Computed values

r2SCAN+rVV10 shifted to the HSE06 gap run on RaThAs2 (R-3m) finished: static refractive index n(0) = 3.40, high-frequency dielectric constant = 11.6, refractive index at a wavelength of 589 nm = 3.36, Δn (long-wavelength limit) = 0.121, Δn at 589 nm = 0.273, absorption threshold for vertical transitions at α = 1 μm⁻¹ = 0.97 eV
r2SCAN+rVV10 run on C15H14F2N2O (No. 18) finished: conduction-band effective mass along c = 1.0 m0, electron effective mass along the a axis = 1.8 m0, b-axis electron effective mass = 18 m0
r2SCAN+U+rVV10 run on K3Na3CoBr8 (No. 166) finished: mean atomic volume = 31 A^3/atom
r2SCAN+rVV10 run on BaAsN (No. 12) finished: mean atomic volume = 26 A^3/atom
r2SCAN+rVV10 run on Sc3Br7Cl (No. 8) finished: Drude plasma energy ħΩ_p = 1.35 eV, vF,rms = 2.22 ×10⁵ m/s, electrical resistivity times electron MFP = 62.1 ×10⁻¹⁶ Ω m², smallest intraband plasma frequency = 0.08 eV, maximum plasma frequency = 1.68 eV, ρλ product along the best axis = 41.1 ×10⁻¹⁶ Ω m²
DFT (r2SCAN) run on Sr2Pd3Sn4Bi (P-4m2) finished: σ_abs/V for a small spherical nanoparticle in water at λ = 400–700 nm = 21 μm²/μm³, σ_abs/V for a small spherical nanoparticle in water at λ = 700–1350 nm = 5.6 μm²/μm³
DFT (r2SCAN) run on LaY2S3 (No. 164) finished: ε2 at 3 eV excluding the intraband (Drude) term = 1.4, ε2 at 5 eV excluding the intraband (Drude) term = 3.4
DFT (r2SCAN) run on Y3Mg3Rh2Cu (P-62m) finished: unscreened Drude plasma energy = 3.40 eV, minimum unscreened plasma energy over polarizations = 2.87 eV, energy of the lowest-lying plasmon = 12.28 eV, quasi-static Q_LSPR (−ε1/ε2) at 633 nm = 0.24, total solar absorptance of an opaque surface = 35 %, luminous transmittance of a 10 nm thick film = 24 %
DFT (r2SCAN) run on SrYIn2 (No. 123) finished: average QTAIM atomic volume of Sr = 20.0 Å³, average QTAIM atomic volume of Y = 20.1 Å³, average QTAIM atomic volume of In = 38.9 Å³
r2SCAN+U run on triclinic CoV2O6 finished: elastic stiffness C44 = 61.3 GPa, elastic stiffness C55 = 61.7 GPa, elastic stiffness C66 = 47.6 GPa, elastic stiffness C14 = 3.9 GPa, elastic stiffness C15 = -3.2 GPa, elastic stiffness C16 = -7.4 GPa
DFT (r2SCAN) run on MoPt (No. 38) finished: 450 nm reflectance = 64 %, 550 nm reflectance = 62 %, 633 nm reflectance = 62 %, 650 nm reflectance = 62 %
DFT (r2SCAN) run on Hf2ZrFe9 (No. 166) finished: nearest-neighbour Fe–Fe distance = 2.44 Å, nearest-neighbour Hf–Fe distance = 2.84 Å, nearest-neighbour Zr–Fe distance = 2.86 Å
DFT (r2SCAN) run on LaRh2In2 (No. 129) finished: unscreened Drude plasma energy = 3.64 eV, minimum unscreened plasma energy over polarizations = 2.82 eV, energy of the lowest-lying plasmon = 11.30 eV, quasi-static Q_LSPR (−ε1/ε2) at 633 nm = 0.13, total solar absorptance of an opaque surface = 40 %, luminous transmittance of a 10 nm thick film = 25 %
DFT (r2SCAN) run on NdAuGe (No. 186) finished: Drude plasma energy ħΩ_p = 2.07 eV, vF,rms = 3.67 ×10⁵ m/s, electrical resistivity times electron MFP = 54.5 ×10⁻¹⁶ Ω m², smallest intraband plasma frequency = 1.46 eV, maximum plasma frequency = 2.32 eV, ρλ product along the best axis = 45.0 ×10⁻¹⁶ Ω m²
DFT (r2SCAN) run on SrIrIn2Ga2 (No. 51) finished: 450 nm reflectance = 59 %, 550 nm reflectance = 60 %, 633 nm reflectance = 56 %, 650 nm reflectance = 56 %
DFT (r2SCAN) run on Fe2CoRh (P4/mmm) finished: saturation magnetization = 2.15 T, spin polarization at EF = -53 %